Simulation summary

| Crystal | Space group | Theory | Result |
|---|---|---|---|
| Y6Si2TeSe3 | C2/m | r2SCAN+rVV10 | Fermi-level DOS projected onto Y 4d orbitals (per eV per Y atom) 0.47; Fermi-level DOS projected onto Si 3p orbitals (per eV per Si atom) 0.095; Fermi-level DOS projected onto Te 5s orbitals (per eV per Te atom) 0.003; Fermi-level DOS projected onto Te 5p orbitals (per eV per Te atom) 0.076; Fermi-level DOS projected onto Se 4p orbitals (per eV per Se atom) 0.053 |
| ZrTa14Nb | Cmmm | r2SCAN | Fermi-level DOS projected onto Zr 4d orbitals (per eV per Zr atom) 1.25; Fermi-level DOS projected onto Ta 5d orbitals (per eV per Ta atom) 1.14; Fermi-level DOS projected onto Nb 4d orbitals (per eV per Nb atom) 1.04 |
| Sc6C2O | Pnnm | r2SCAN | Fermi-level DOS projected onto Sc 3d orbitals (per eV per Sc atom) 0.65; Fermi-level DOS projected onto C 2p orbitals (per eV per C atom) 0.12; Fermi-level DOS projected onto O 2p orbitals (per eV per O atom) 0.034 |
| BiMg3 | I4/mmm | r2SCAN | Fermi-level DOS projected onto Bi 6s orbitals (per eV per Bi atom) 0.021; Fermi-level DOS projected onto Bi 6p orbitals (per eV per Bi atom) 0.31 |
| Rh6VZr | P4/mmm | r2SCAN | Fermi-level DOS projected onto Zr 4d orbitals (per eV per Zr atom) 0.23; Fermi-level DOS projected onto V 3d orbitals (per eV per V atom) 0.63; Fermi-level DOS projected onto Rh 4d orbitals (per eV per Rh atom) 0.56 |
| ZrMn2BC | Cmcm | r2SCAN | Fermi-level DOS projected onto Zr 4d orbitals (per eV per Zr atom) 0.40; Fermi-level DOS projected onto Mn 3d orbitals (per eV per Mn atom) 0.66; Fermi-level DOS projected onto B 2p orbitals (per eV per B atom) 0.19; Fermi-level DOS projected onto C 2p orbitals (per eV per C atom) 0.11 |
| Zn2Pt2Ta | Cmmm | r2SCAN | Fermi-level DOS projected onto Ta 5d orbitals (per eV per Ta atom) 0.72; Fermi-level DOS projected onto Pt 5d orbitals (per eV per Pt atom) 0.21; Fermi-level DOS projected onto Zn 3d orbitals (per eV per Zn atom) 0.006 |
| Hf6RuIr5 | P2/m | r2SCAN | Fermi-level DOS projected onto Hf 5d orbitals (per eV per Hf atom) 0.45; Fermi-level DOS projected onto Ru 4d orbitals (per eV per Ru atom) 0.44; Fermi-level DOS projected onto Ir 5d orbitals (per eV per Ir atom) 0.38 |
| Al2Au8V | Cm | r2SCAN | Fermi-level DOS projected onto V 3d orbitals (per eV per V atom) 1.04; Fermi-level DOS projected onto Au 5d orbitals (per eV per Au atom) 0.076; Fermi-level DOS projected onto Al 3p orbitals (per eV per Al atom) 0.33 |
| In2AuAgO4 | P-6m2 | r2SCAN | Fermi-level DOS projected onto Ag 4d orbitals (per eV per Ag atom) 0.002; Fermi-level DOS projected onto Au 5d orbitals (per eV per Au atom) 0.11; Fermi-level DOS projected onto In 5s orbitals (per eV per In atom) 0.002; Fermi-level DOS projected onto In 5p orbitals (per eV per In atom) 0.00; Fermi-level DOS projected onto O 2p orbitals (per eV per O atom) 0.008 |
| Al2GaZnSr | Imm2 | r2SCAN | Fermi-level DOS projected onto Sr 4d orbitals (per eV per Sr atom) 0.30; Fermi-level DOS projected onto Zn 3d orbitals (per eV per Zn atom) 0.010; Fermi-level DOS projected onto Ga 4s orbitals (per eV per Ga atom) 0.015; Fermi-level DOS projected onto Ga 4p orbitals (per eV per Ga atom) 0.26; Fermi-level DOS projected onto Al 3p orbitals (per eV per Al atom) 0.20 |
| Pt2In3 | P-3m1 | r2SCAN | Fermi-level DOS projected onto Pt 5d orbitals (per eV per Pt atom) 0.14; Fermi-level DOS projected onto In 5s orbitals (per eV per In atom) 0.045; Fermi-level DOS projected onto In 5p orbitals (per eV per In atom) 0.17 |
| NbMgB4 | P6/mmm | r2SCAN | Fermi-level DOS projected onto Nb 4d orbitals (per eV per Nb atom) 0.91; Fermi-level DOS projected onto B 2p orbitals (per eV per B atom) 0.19 |
| Al3Ir | Cmcm | r2SCAN | Fermi-level DOS projected onto Ir 5d orbitals (per eV per Ir atom) 0.24; Fermi-level DOS projected onto Al 3p orbitals (per eV per Al atom) 0.12 |
| Rh2Cm2O7 | Fd-3m | r2SCAN | Fermi-level DOS projected onto Rh 4d orbitals (per eV per Rh atom) 0.67; N_6d(E_F) of curium in states/(eV·Cm atom) 0.029; N_5f(E_F) of curium in states/(eV·Cm atom) 0.21; Fermi-level DOS projected onto O 2p orbitals (per eV per O atom) 0.17 |
| Cr3Al9Si | P63/mmc | r2SCAN | Fermi-level DOS projected onto Cr 3d orbitals (per eV per Cr atom) 0.91; Fermi-level DOS projected onto Al 3p orbitals (per eV per Al atom) 0.12; Fermi-level DOS projected onto Si 3p orbitals (per eV per Si atom) 0.11 |